Computed values

Sr2ZnHfSe5 (Cmc21) | r2SCAN+rVV10 | electron effective mass along [100] 0.19 m₀ | electron m* (∥ c) 1.0 m₀ | b-axis electron effective mass 5.5 m₀